Computed values

| compound | symmetry | case | theory | remark | result |
|---|---|---|---|---|---|
| WMo$_{2}$ | P-3m1, No. 164 | +1.2% biaxial strain in the (0001) plane ({111} of the parent cubic lattice) | DFT (LDA) | - | average DOS within approximately ±0.4 eV of the Fermi level 0.619 states/eV per atom |
| CrCo$_{3}$Si$_{4}$ | R3, No. 146 | neutral Co-site vacancy (V$_\text{Co}$), supercell size: 32 atoms | DFT (PBEsol) | - | avg. 1NN radial relaxation around the defect (+ outward, − inward) -0.037 Å; largest atomic shift in the host crystal 0.153 Å |
| Cd4Se3S | P-43m | - | PET-OMAD-S+D3(BJ) (machine-learned potential) | - | G$_{VRH}$ 13.47 GPa; VRH Young's modulus 37.51 GPa; formation energy referenced to the F-43m phases of CdSe and CdS 3.316 meV/atom; ν$_{H}$ 0.392; isotropic aggregate V$_{P}$ 3.667 km/s; transverse sound velocity v$_{t}$ of the polycrystalline aggregate 1.544 km/s |
| layered LiCoO2 | R-3m | - | vdW-DF-C09 | - | calculated largest gap near E$_{F}$ 0.919 eV; calculated energy separation between the highest filled and lowest empty states 0.919 eV |
| InGaAlBSb$_{4}$ | Cm, No. 8 | - | DFT (PBE) | - | average distance from Al to its 4 nearest neighbors 2.667 Å; average distance from B to its 4 nearest neighbors 2.437 Å |
| CaCN$_{2}$ | C2/m, No. 12 | - | DFT (PBEsol) | - | static dielectric constant 8.1 |
| SnGeSb4Se8 | - | Si substituting for Sb (site 3 of 4) in a sheet, 25% Si | DFT (PBEsol) | doubtful | vacuum work function 5.18 eV |
| Si$_{2}$CGe | P3m1, No. 156 | neutral interstitial Li atom (Li$_\text{i}$), 32-atom supercell, referenced to the pure elements | DFT (PBE) | - | formation energy 1.07 eV |
| NaSrP (10-10) | P-62m, No. 189 | 20.0 Å thin film | DFT (PBEsol) | - | calculated E$_{g}$ 0.61 eV |
| CoAl | - | (001) surface slab, ca. 12 Å thick, in the ordered crystal's own setting, outermost Al sites occupied by Si | DFT (r2SCAN) | - | net magnetic moment μ 0.36 μB per atom |
| TiHf$_{2}$NbO$_{8}$ | Pmmm, No. 47 | - | revPBE | doubtful: it includes the strain energy of another functional's geometry | heat of formation -2.95 eV/atom |
| KRbMg4As2S2 | C222 | - | optB88-vdW | - | formation energy referenced to the I-4m2 phases of RbMg$_{2}$AsS and KMg$_{2}$AsS 2.059 meV/atom |